DFT results

## Be₂O₅Zn₃ (space group Imm2)
LAK results
computed band gap: 2.6 eV

## polar orthorhombic O₂Zr(100) surface, 10.5-Å-thick slab
PBE0@PBE results
computed band gap: 6.2 eV
experimental value: bulk O2Zr (phase not stated): band gap = 5.8 eV

## HTaV (space group Cm)
GGA-PBE results
average DOS within approximately ±0.2 eV of the Fermi level: 0.618 states/eV per atom
Fermi velocity averaged over the Fermi surface: 4.485 10⁵ m/s

## CdS (space group P63/mmc)
vdW-DF-cx results
remark: doubtful: it includes the strain energy of another functional's geometry
heat of formation: -0.6 eV atom⁻¹
experimental value: CdS (α (hexagonal), P63mc): formation enthalpy = -162 kJ/mol (298 K)

## Al₇Ni (space group I4/mmm), Ga-on-Al substitution (next to 12 Al), doped with 14.3% gallium
GGA-PBE results
average DOS within approximately ±0.4 eV of the Fermi level: 0.348 states/eV per atom

## diamond cubic Si (space group Fd-3m), Sb substituting for Si, 1 in 54
GGA-PBEsol results
substitution energy E_sub: 0.9 eV

## MgPb₂SeTe₂(110) surface (space group I4mm), 12.6-Å-thick slab
HSE06@PBE results
ionization potential: 4.7 eV

## K2Li2HfTiN4 (space group I-42m)
GGA-PBEsol results
direction-averaged hole mass mh (harmonic mean): 1.009 mₑ
polycrystalline shear modulus in the Voigt-Reuss-Hill approximation: 25.21 GPa
VRH-averaged elastic modulus E: 67.13 GPa
ω_max(Γ) of the simulation cell: 750.8 cm^-1
Voigt-Reuss-Hill Poisson ratio ν_VRH: 0.332